Computed values

According to r²SCAN, Si on C's site near the interface of nitrided SiO2 on the polar faces of 4H-SiC (3.1 Å into the 4H-SiC from interface 2, the C face, (000-1), of 4H-SiC against nitrided SiO2, at a site bonded to 4 Si) (remark: one site in one model; not converged with the cell's size; the same calculation in HSE06 missed its lab check) has an ε(+1/0) − E_VBM, 4H-SiC of 0.26 eV.

At the TASK level, an O vacancy with added N near the interface of Al2O3 on 4H-SiC(0001) (0.8 Å into the amorphous Al2O3 from interface 1, the Si face, (0001), of 4H-SiC against Al2O3) (remark: one site in one model; includes a wider rearrangement of the stack; the same calculation in HSE06 missed its lab check) shows an ε(0/-1) − E_VBM, 4H-SiC of 0.57 eV.